Computed values

[hybrid DFT (HSE06)] zinc blende carborundum, Co_Si, 3C polytype, charge -1, spin 2, about D2d symmetry, nucleus: C with 3 Si at 1.85 Å and 1 Co at 1.99 Å, 1.99 Å from the atom with the most spin, mean of 4 alike: principal ¹³C hyperfine value (smallest in size) = 4.58 MHz, principal ¹³C hyperfine value (middle in size) = 5.13 MHz, principal ¹³C hyperfine value (largest in size) = 16.9 MHz, core-polarization part of the isotropic ¹³C hyperfine coupling = -4.49 MHz
[hybrid DFT (HSE06)] carbon (Fd-3m, No. 227), nearest-neighbor Mg_C–Sn_C pair, charge -1, spin 1/2, about C1 symmetry, nucleus: C with 4 C at 1.47 to 1.57 Å, 2.38 Å from the atom with the most spin: principal ¹³C hyperfine value (smallest in size) = 15.8 MHz, principal ¹³C hyperfine value (middle in size) = 16.3 MHz, principal ¹³C hyperfine value (largest in size) = 20.0 MHz, core-polarization part of the isotropic ¹³C hyperfine coupling = -0.77 MHz